gaseous HfHCl2 (name: dichlorohydridohafnium) was studied in ωB97M-V without VV10//ωB97X-D3(BJ) (remark: not checked against measurements), where its mean static electronic polarizability equals 11.2 Å³. Within ωB97M-V without VV10//ωB97X-D3(BJ), gaseous GeMe2F (name: fluorodimethylgermanium) (remark: not checked against measurements) is found to have a mean static electronic polarizability of 8.90 Å³. gaseous Ir(Me-amd)(CO)2 (name: dicarbonyl(N,N'-dimethylacetamidinato)iridium) was studied in ωB97M-V without VV10//ωB97X-D3(BJ) (remark: not checked against measurements), where its mean static electronic polarizability equals 19.9 Å³. Within ωB97M-V without VV10//ωB97X-D3(BJ), gaseous Bi(SiH3) (name: (silyl)bismuth) (remark: not checked against measurements) is found to have a mean static electronic polarizability of 12.3 Å³.